Calculated properties

Compound  Case  Method  Shortest bond length Co-Co [Å]  Longest bond length Co-Co [Å]  Bond length Co-Br (to the adsorbate) [Å]  Bond length Co-Hf (to the adsorbate) [Å]
bare Co(0001)  surface Co atom (bonded to 9 Co, and to Br and Hf of the adsorbate; 0.1 Å above the adsorbate-free surface's top heavy atom; one of 2 alike) beside intact adsorbed HfBr4, coverage 1.19 per nm²  r²SCAN+rVV10  2.45  2.50  2.63  3.15